ordered In0.5Ga0.5O (P-6m2) by PBE+D3(BJ) => density ρ 5.909 g cm⁻³, average nearest-neighbour interatomic distance 2.045 Å, a-axis lattice constant 3.280 Å, cell length c 13.06 Å, average nearest-neighbor distance at the 3-coordinate O site 2.045 Å